Compound & System & Functional & Remark & Result \\
\hline
an O vacancy in amorphous Ga-Zn oxide (Ga:Zn = 1:2) & 156-atom sample no. 7 & r²SCAN & a learned potential made the glass; not checked against measurements & average energy across every O site after local relaxation only, relative to the most stable form found, +2 charge state 1.81 eV; σ(E) across all O sites, charge state +2, local relaxation only 0.87 eV \\
H at an interstitial site in amorphous In-Zn oxide (In:Zn = 5:1 at. ratio) & sample #1, 174 atoms & r²SCAN & a learned potential made the glass; not checked against measurements & mean ΔE over all O sites (reference: most stable form found), charge +1 0.74 eV; std. dev. of E over all O sites, charge state +1 0.38 eV \\